Simulation summary

PtPdSi2 in P21/m, neutral Pt-on-Pd antisite, 32-atom cell
functional: DFT (PBE)
DOS within ~0.4 eV of EF: 0.272 states/eV per atom

TaTiGe₂Si₂ in C2, monoclinic, In substituting for Si (In_Si) (10-fold site), 8.33% In
functional: optB88-vdW
DOS within ~0.4 eV of EF: 0.322 states/eV per atom

ordered NbSe₀.₂₅S₀.₂₅Te₁.₅, free-standing 2D crystal
functional: DFT (LDA)
DOS within ~0.4 eV of EF: 0.738 states/eV per atom

ordered Zr₀.₅Ti₀.₅N in Cmmm, orthorhombic, neutral vacancy on the Ti sublattice (V_Ti) (site 2 of 2), 32-atom cell
functional: DFT (r2SCAN)
DOS within ~0.4 eV of EF: 0.344 states/eV per atom

A15 Nb3Pb in Pm-3n, Ag substituting for Pb, 1 in 8
functional: DFT (PBE)
remark: doubtful
DOS within ~0.4 eV of EF: 1.145 states/eV per atom

antifluorite dimagnesium stannide in Fm3̄m, cubic, neutral Sn-on-Mg antisite (Sn_Mg), 24-atom cell
functional: DFT (PBE)
DOS within ~0.4 eV of EF: 0.162 states/eV per atom

InAl2N2As in I-4m2
functional: RPBE
DOS within ~0.4 eV of EF: 0.140 states/eV per atom

ordered Hf₀.₅Ti₀.₅N in C2, monoclinic, Bi substituting for Hf (Bi_Hf) (site 3 of 3), 16.7% Bi
functional: r2SCAN+D3(BJ)
DOS within ~0.4 eV of EF: 0.406 states/eV per atom

γ-dicobalt silicate
functional: DFT (PBE)
DOS within ~0.4 eV of EF: 0.596 states/eV per atom
spin polarisation near the Fermi level: -97.96 %
maximum local spin moment: 2.593 μ_B
expt.: Co2SiO4 (orthorhombic, Pnma): ordered moment 3.3 μB (for Co, 4.2 K)

skutterudite Ru₄LaP₁₂, neutral Ru-on-P antisite (Ru_P), 34-atom cell
functional: DFT (r2SCAN)
DOS within ~0.4 eV of EF: 0.264 states/eV per atom

ordered In₀.₅Ga₀.₅Te in P4/mmm, tetragonal, neutral Ga-on-Te antisite (Ga_Te) (next to 4 Ga and 2 In), 32-atom cell
functional: DFT (PBE)
DOS within ~0.4 eV of EF: 0.391 states/eV per atom

lithium manganese iron oxide (Li₂MnFeO₄) in Pmm2, orthorhombic
functional: DFT (LDA)
DOS within ~0.4 eV of EF: 0.465 states/eV per atom
spin polarisation near the Fermi level: -62.53 %
maximum local spin moment: 2.608 μ_B

dhcp aluminium, neutral lattice vacancy (V_Al) (site 1 of 2), 36-atom cell
functional: DFT (r2SCAN)
DOS within ~0.4 eV of EF: 0.385 states/eV per atom

ordered W₀.₅Mo₀.₅N in P6₃/mmc, hexagonal, neutral Mo-on-W antisite (Mo_W), under +0.75% of biaxial strain in the (0001) plane (on the ordered crystal's own axes), 32-atom cell
functional: SCAN
DOS within ~0.4 eV of EF: 0.389 states/eV per atom

C15b SnCu₄Mg, neutral H interstitial (Hᵢ), 24-atom cell
functional: LAK
DOS within ~0.4 eV of EF: 0.136 states/eV per atom

aluminium antimonide (AlSb) in Cmcm, orthorhombic, neutral vacancy on the Al sublattice (V_Al), 32-atom cell
functional: DFT (LDA)
DOS within ~0.4 eV of EF: 0.356 states/eV per atom

ZrHfCN in P3m1, trigonal, S substituting for N (S_N), 1 in 9
functional: DFT (PBEsol)
DOS within ~0.4 eV of EF: 0.312 states/eV per atom

intermetallic Cu₃RhCo₂Al₆ in Cmmm, orthorhombic
functional: LAK
DOS within ~0.4 eV of EF: 0.321 states/eV per atom
spin polarisation near the Fermi level: -19.07 %

ordered Hf₀.₇₅Zr₀.₂₅Te₀.₇₅S₀.₅Se₀.₇₅ in Cm, monoclinic
functional: DFT (r2SCAN)
remark: doubtful
DOS within ~0.4 eV of EF: 0.092 states/eV per atom

Al₆N₅P in P3m1, trigonal, neutral vacancy on the N sublattice (V_N) (site 1 of 5), 36-atom cell
functional: revPBE
DOS within ~0.4 eV of EF: 0.180 states/eV per atom

Sn₃CSi₁₂ in P3m1, trigonal
functional: DFT (PBEsol)
DOS within ~0.4 eV of EF: 0.155 states/eV per atom
energy relative to the composition-weighted average of SnSi₃ and CSi₃ in their P3m1 forms: 11.48 meV per atom

cobalt nickel silicide (CoNi₃Si₄) in R3, rhombohedral, Al substituting for Si (Al_Si) (next to 1 Co, 6 Ni and 6 Si), 12.5% Al
functional: DFT (r2SCAN)
remark: doubtful: the average over energy may be far from the value at the Fermi level itself, and can even change the other way
DOS within ~0.4 eV of EF: 0.284 states/eV per atom

fcc iridium in Fm3̄m, cubic, substitutional Ru dopant (Ru_Ir), 1 in 27
functional: DFT (PBE)
DOS within ~0.4 eV of EF: 0.916 states/eV per atom

ordered Hf₀.₇₅Zr₀.₂₅STe in Cm, monoclinic
functional: DFT (LDA)
DOS within ~0.4 eV of EF: 0.216 states/eV per atom

TaNbW2SeS7 in Pm
functional: r2SCAN+D3(BJ)
DOS within ~0.4 eV of EF: 0.326 states/eV per atom
energy relative to the composition-weighted average of TaNbW₂Se₈ and TaNbW₂S₈ in their Pmm2 forms: -2.891 meV per atom

intermetallic Li₂Mg in I4/mmm, tetragonal
functional: DFT (r2SCAN)
DOS within ~0.4 eV of EF: 0.446 states/eV per atom

intermetallic Ag₃In in P3̄m1, trigonal, neutral vacancy on the In sublattice (V_In), 36-atom cell
functional: DFT (r2SCAN)
DOS within ~0.4 eV of EF: 0.299 states/eV per atom

WSiC₂ in P3m1, trigonal, In substituting for W (In_W) (site 2 of 2), 12.5% In
functional: DFT (r2SCAN)
DOS within ~0.4 eV of EF: 0.323 states/eV per atom

ordered Zr₀.₅Ti₀.₅Si in Pmn2₁, orthorhombic, under -3% of biaxial strain in the (001) plane (on the ordered crystal's own axes)
functional: WC
DOS within ~0.4 eV of EF: 0.365 states/eV per atom

CaCu5-type LaCu5 in P6/mmm
functional: RPBE
DOS within ~0.4 eV of EF: 0.624 states/eV per atom

ZrTiPd2Si4 in Pm, Bi substituting for Si (site 1 of 4), 1 in 16
functional: DFT (PBEsol)
DOS within ~0.4 eV of EF: 0.393 states/eV per atom

WVSe3S, sheet
functional: DFT (PBE)
DOS within ~0.4 eV of EF: 0.477 states/eV per atom